LiZn5O3F5 [R3m]; HSE06@PBE; computed smallest direct gap 3.799 eV
ordered GaTe0.5Se0.25S0.25, two-dimensional structure; DFT-PBEsol; mean distance to the nearest neighbour 2.471 Å; height between the outermost atoms 4.912 Å; lattice constant a 3.863 Å; lattice constant b 6.683 Å; mean distance from the Ga site to its 4 nearest neighbours 2.508 Å
ordered InGa0.5Al0.5Se3 [R3]; DFT-PBEsol; lowest optical phonon at the zone centre (negative if imaginary) 51.95 cm⁻¹
niobium(IV) telluride (NbTe2) [R3m], at 8 GPa; DFT (LDA); density of states within about 0.2 eV of the Fermi level 0.864 states/eV per atom; mean Fermi velocity 2.667 10⁵ m/s